With optB88-vdW//rev-vdW-DF2, we obtain for HCOOH* dissociation to CHOH* + O* on F/Ir(111) with 11.6 F atoms/nm² (supercell area of 1.03 nm²) (remark: the same calculation in rev-vdW-DF2 missed its lab check on clean surfaces' barriers; any barrier to entering the layer is left out) a saddle-point energy with respect to the gaseous reactant of 0.05 eV.
Calculations on Rh(110) with one Rh atom 5.2 Å below the surface replaced by Ag with r2SCAN+rVV10 on rescaled rev-vdW-DF2 geometries (remark: the same calculation in rev-vdW-DF2 missed its lab check on pure metals) yield an Ag_Rh defect formation energy with chemical potentials from solid Ag and solid Rh of 1.10 eV.
With PBEsol on r2SCAN geometries, we obtain for Ta solute atom at an Ag lattice site, coherent TB on (111), in Ag (space group Fm-3m) (remark: not checked against measurements) a ΔE_seg (site adjacent to the fault plane, nearest position, negative = segregation favored) of 0.071 eV and a ΔE_seg (most favorable site near the fault, negative = segregation favored) of 0.013 eV.
With HISS + transition-state theory with r2SCAN prefactors, we obtain for oxygen vacancy (V_O) in amorphous InGaZnO4 quenched at 3 K/ps (number of atoms: 168, sample index: 7) (remark: a learned potential made the glass; not checked against measurements) an Arrhenius activation energy of the defect diffusivity (q = +2, 100–400 °C) of 1.71 eV and a base-10 logarithm of the diffusivity prefactor D0 in cm²/s in the +2 charge state, 100–400 °C of -1.4.